DFT results

Calculations on orthorhombic Ba6Au5Sb in Immm with r²SCAN yield a plasma frequency of 2.77 eV, a r.m.s. Fermi speed of 3.65 ×10⁵ m/s, a product of electrical resistivity ρ and carrier mean free path λ of 25.7 ×10⁻¹⁶ Ω m², a lowest Drude plasma frequency of 2.47 eV, a maximum Drude plasma frequency of 2.94 eV and a ρλ along the most favorable axis of 21.8 ×10⁻¹⁶ Ω m².